Computed values

Q: What does r2SCAN give for K4ScPu3O12 (Im-3m)?
A: The minimum plutonium–oxygen bond distance d_min is 2.03 Å, the minimum scandium–oxygen bond distance d_min is 2.17 Å and the minimum potassium–oxygen bond distance d_min is 2.97 Å.

Task: estimate the r2SCAN result for KPdPuS3 (Cmcm).
Answer: minimum palladium–sulfur bond distance d_min 2.39 Å, minimum plutonium–sulfur bond distance d_min 2.69 Å and minimum potassium–sulfur bond distance d_min 3.26 Å

Q: What does r2SCAN give for NiSn2Te2F2 (P-4m2)?
A: The minimum nickel–tellurium bond distance d_min is 2.48 Å and the minimum tin–fluorine bond distance d_min is 2.51 Å.

Task: estimate the r²SCAN+rVV10 result for Ba2AlSiP (P2_1/m).
Answer: minimum aluminum–phosphorus bond distance d_min 2.29 Å, minimum aluminum–silicon bond distance d_min 2.52 Å and minimum barium–phosphorus bond distance d_min 3.09 Å

Task: estimate the r2SCAN result for Ca2Mg3Pt2 (C2/m).
Answer: minimum magnesium–platinum bond distance d_min 2.72 Å and minimum calcium–platinum bond distance d_min 3.05 Å

Q: What does r²SCAN+rVV10 give for C6H4N2O5 (P2_12_12_1)?
A: The minimum hydrogen–oxygen bond distance d_min is 0.99 Å, the minimum carbon–hydrogen bond distance d_min is 1.08 Å, the minimum oxygen–nitrogen bond distance d_min is 1.22 Å, the minimum carbon–oxygen bond distance d_min is 1.32 Å and the C–C nearest-neighbor distance is 1.37 Å.

Task: estimate the r2SCAN result for Sr3Mg3Ag8 (Immm).
Answer: minimum magnesium–silver bond distance d_min 2.78 Å and minimum strontium–silver bond distance d_min 3.28 Å

Q: What does r²SCAN+rVV10 give for Ba6Ag2Zn (Fmmm)?
A: The minimum barium–silver bond distance d_min is 3.45 Å and the minimum barium–zinc bond distance d_min is 3.47 Å.

Task: estimate the r²SCAN+rVV10 result for Li(H2SO4)3(HSO4) (P1).
Answer: minimum hydrogen–oxygen bond distance d_min 0.99 Å, minimum sulfur–oxygen bond distance d_min 1.43 Å and minimum lithium–oxygen bond distance d_min 2.05 Å

Q: What does r2SCAN give for ScCu4Ag (F-43m)?
A: The Cu–Cu nearest-neighbor distance is 2.44 Å, the minimum copper–silver bond distance d_min is 2.87 Å and the minimum scandium–copper bond distance d_min is 2.87 Å.

Task: estimate the r2SCAN result for Pa2MgSb2N2 (C2/m).
Answer: minimum magnesium–nitrogen bond distance d_min 2.14 Å, minimum protactinium–nitrogen bond distance d_min 2.24 Å and minimum magnesium–antimony bond distance d_min 2.97 Å

Task: estimate the r2SCAN result for YCoIn5 (P4/mmm).
Answer: minimum cobalt–indium bond distance d_min 2.69 Å and minimum yttrium–indium bond distance d_min 3.21 Å

Task: estimate the r2SCAN result for ZrIn (I4_1/amd).
Answer: minimum zirconium–indium bond distance d_min 3.01 Å

Task: estimate the r²SCAN+rVV10 result for NaTc12Br25 (P-1).
Answer: Tc–Tc nearest-neighbor distance 2.14 Å, minimum technetium–bromine bond distance d_min 2.46 Å and minimum sodium–bromine bond distance d_min 2.97 Å

Q: What does r2SCAN give for SmYO2S (P3m1)?
A: The minimum yttrium–oxygen bond distance d_min is 2.27 Å, the minimum samarium–oxygen bond distance d_min is 2.31 Å and the minimum yttrium–sulfur bond distance d_min is 2.89 Å.

Q: What does r²SCAN+U give for Co3(AsO4)2 (P2_1/c)?
A: The minimum arsenic–oxygen bond distance d_min is 1.68 Å and the minimum cobalt–oxygen bond distance d_min is 1.95 Å.